DFT results

Compound; Symmetry; Case; Method; Remark; Result
adsorbed Sc(CH3CH(CH2)CH3)Cl2 on the aluminum/scandium-terminated (111) surface of Al3Sc; -; -; RPBE//rev-vdW-DF2; the same calculation in rev-vdW-DF2 missed its lab check; formation energy referenced to solid Sc and gas-phase CH4, HCl and H2 -1.00 eV
gas-phase reaction TaCl(NMe2)4 → Ta(NMe2)4 + Cl; -; -; a collision-limit estimate on PBE0-D3(BJ); not checked against measurements; "upper bound on log10(k∞/s⁻¹) at 200 °C -28.9; upper bound on log10(k∞/s⁻¹) at 300 °C -20.9; upper bound on log10(k∞/s⁻¹) at 400 °C -15.4"
H_O substitutional defect in the Mo(110)/m-HfO2(010)/Mo(110) heterostructure; -; 1.8 Å from the outermost electrode layer at interface 1, site with 2 Hf + 2 Mo nearest neighbours, areal density 9.4×10¹³ cm⁻²; LAK; "one site in one model; the defect moves or rebonds away from this site; not checked against measurements"; formation energy at the metal gate Fermi level, chemical potentials from H2 and O2 molecules 3.93 eV
gas-phase Ir(CO)(PF3) fragmentation yielding Ir(PF3) and CO; -; -; PBE0-D3(BJ)//ωB97X-D3(BJ); not checked against measurements; dissociation energy at 0 K 2.17 eV
amorphous InGaZnO4; -; "O atom (bonded to 1 In, 2 Ga and 1 Zn; 2.88 Å from the defect) at an O vacancy holding one H (charge +1; as H on metal; the missing O was bonded to 1 In, 1 Ga and 1 Zn; nearest metals Zn at 2.0 Å, Ga at 2.0 Å, In at 2.5 Å, Ga at 2.7 Å and Ga at 3.1 Å)"; LAK on r2SCAN geometries; "such values missed their lab check; a learned potential made the glass"; oxygen-17 quadrupolar coupling C_Q 3.33 MHz
adsorbed H2O on fluorinated bixbyite-phase In2O3(111) with an F density of 10.1 nm⁻²; -; associative (non-dissociative) adsorption at 0.56 nm⁻²; r2SCAN+rVV10; "one of several forms of this termination; a bond of the surface opens"; "deformation energy of the surface 0.46 eV; adsorbate deformation energy 0.05 eV; adsorbate-surface interaction energy E_int at the adsorbed geometry -1.93 eV; non-local dispersion part of the adsorption energy -0.15 eV; ΔZPVE upon adsorption 0.12 eV; highest harmonic ν̃ of the adsorbate 3791 cm-1"
the transition state in the aqueous oxidation of the Ge-Si bond of GeH(GeH3)2-SiH3 (a cluster model of SiGe) by peracetic acid; -; "3 further explicit waters, etchant at 1 mol/L, one-step oxidation; at this point: Ge-O forms, Si-O forms, Ge-Si breaks, O-O breaks and 4 H transfers"; B3LYP-D4/C-PCM; -; "germanium–silicon separation along the bond to the leaving group 2.492 Å; modulus of the imaginary frequency ωi 465 cm-1; interatomic distance r(Ge-O) for the developing bond 2.680 Å; attack angle relative to the bond to the leaving group 41 deg"
gas-phase oxidative addition WCp2 + SiH2Cl2 → WH(SiHCl2)Cp2; -; -; transition-state theory with Eckart tunneling on ωB97M-V//ωB97X-D3(BJ); "this method missed its lab check on rates; part of the path wasn't followed, so the barrier may be higher; needs a change of spin, so may be far slower; overstated, as the saddle lies below the reactants; may be far slower at low pressure; strong spin-orbit coupling is left out"; "log10 of the reactive fraction of collisions (spin-triplet route, 100 °C, infinite-pressure limit) -6.8; log10 of the reactive fraction of collisions (spin-triplet route, 200 °C, infinite-pressure limit) -6.6; log10 of the reactive fraction of collisions (spin-triplet route, 300 °C, infinite-pressure limit) -6.5; log10 of the reactive fraction of collisions (spin-triplet route, 400 °C, infinite-pressure limit) -6.4"
zincite (ZnO); -; Cu incorporated on the Zn sublattice (Cu_Zn), charge 0, spin 1/2, about Cs symmetry, nucleus: O with 1 Cu at 1.89 Å and 3 Zn at 1.99 Å, 1.89 Å from the atom with the most spin; r2SCAN on HSE06 geometries; its structure isn't quite that of the measured centre; "¹⁷O CQ -2.41 MHz; Voronoi spin population of the atom 0.136 electrons"
fragmentation of surface-bound Ni(cyclo[CCHCHCHCH]) into Ni and cyclo[CCHCHCHCH] adsorbates on the (110) face of NiAl (Al/Ni-terminated); -; -; optB88-vdW//rev-vdW-DF2; "the same calculation in rev-vdW-DF2 missed its lab check; no saddle was found on the path"; energy barrier of the proposed pathway from the adsorbed reactant 0.96 eV
breaking of the Si-Si bond by HF2⁻ in aqueous solution (silicon below its native oxide modeled as the cluster Si(OSiH3)2(SiH3)-SiH3); -; associative pathway, 3 additional explicit waters, etchant concentration 1 mol/L; LC-ωPBE-D3(BJ)/SMD//B3LYP-D4; "this method missed its lab check; B3LYP-D4 and ωB97M-V disagree, so the saddle may be misplaced"; "effective activation Gibbs energy at 25 °C (maximum rise above the lowest preceding minimum, reactants included) 78.7 kJ/mol; log₁₀(k_TST/s⁻¹) per bond (25 °C, [etchant] = 1 M) -1.0"
ordinary bond between two Si atoms near the boundary between SiO2 and Si0.75Ge0.25(001) epitaxially strained to Si; -; distance into Si0.75Ge0.25 from interface 1: 1.4 Å, first coordination shell of 1 O and 3 Si; HSE; "one site in one model; one charge is only metastable; this method missed its lab check"; "Et − Ev (+2/0), Si0.75Ge0.25 -0.84 eV; Ec − E(+2/0), Si0.75Ge0.25 1.75 eV; (+2/0) charge transition level above the VBM of amorphous SiO2 2.90 eV; conduction band minimum of amorphous SiO2 minus the (+2/0) charge transition level 4.57 eV"
aqueous conversion of [Si(C2H4NO2)(OH)5]²⁻ (octahedral, singlet, ligand bound by 1 amine N) to [SiO2(C2H4NO2)(OH)]²⁻ (tetrahedral, singlet, ligand bound by 1 amine N); -; "balanced by liquid water; ligand, in any protonation state: glycinate"; LC-ωPBE-D3(BJ)/SMD//B3LYP-D4 with no outer waters; not checked against measurements; ΔG° at 25 °C 2.1 kJ/mol
electron-induced dipolar dissociation of gaseous GeHF into H⁻ and GeF⁺; -; -; r2SCAN-D4//ωB97X-D3(BJ); not checked against measurements; thermochemical threshold Eth(0 K) 9.71 eV
added zinc atom in amorphous SiOₓ at x = 1.5; -; charge state 0, averaged over cells; r²SCAN; the glass is a bond-switching model; "total magnetic moment in the initial state of migration 0 Bohr magnetons; shortest interatomic distance to Zn in the initial state of migration 2.96 Å; E_strain(IS) of the amorphous host, migration 0.04 eV"
Al; Fm-3m, no. 225; free-standing 0.92 nm thick (111) film, conduction along [10-1] at 300 K, 4 atomic planes thick; RPBE on rescaled r2SCAN geometries; not checked against measurements; "width-normalized ballistic conductance at ΔEF = -0.2 eV 14.7 G₀/nm; width-normalized ballistic conductance at ΔEF = -0.1 eV 15.6 G₀/nm; width-normalized ballistic conductance at ΔEF = +0.1 eV 16.1 G₀/nm; width-normalized ballistic conductance at ΔEF = +0.2 eV 16.3 G₀/nm"